Crystal, Case, Theory, Remark, Arrhenius activation energy of the reaction from the adsorbed state at 400 °C [eV], log10 of the prefactor of the reaction from the adsorbed state in s⁻¹ at 400 °C, log10 of the rate constant from the adsorbed state in s⁻¹ at 400 °C
a-SiO₂ with an OH site density of 4.1 sites/nm², "reaction O-H* + MoCl5 → O-MoCl4* + HCl at a full inhibitor layer of tris(dimethylamino)(methyl)silane (bound by SiMe(NMe2)3 + H* → SiC5H15N2* + C2H7N; 1.4 per nm²), 1.45 nm² slab cell, gas phase at 10 Pa", transition-state theory on r²SCAN+rVV10, "not checked against measurements; from a constrained structure, not a true saddle; one patch of a glass that a learned potential made; the adsorbed precursor is ionized, so this holds only at about one per cell; the slab has a lower form; with estimated vibrations", 0.61, 12.2, 7.6